compound, space group, system, functional, calculated band gap [eV]
MgLa3N, Pmmm, -3% biaxial strain in the (010) plane, WC, 0.00